{"formula": "Fe3Cr2P6TeO24", "sg": "R3", "xc": "r2SCAN+U", "energy above the convex hull [meV per atom]": 87, "volumetric mass density [g/cm³]": 3.78, "SOC-corrected formation energy [eV atom⁻¹]": -2.145}
{"formula": "OsFeRbO6", "sg": "P312", "xc": "r2SCAN+U", "energy above the convex hull [meV per atom]": 115, "volumetric mass density [g/cm³]": 4.87, "SOC-corrected formation energy [eV atom⁻¹]": -1.380}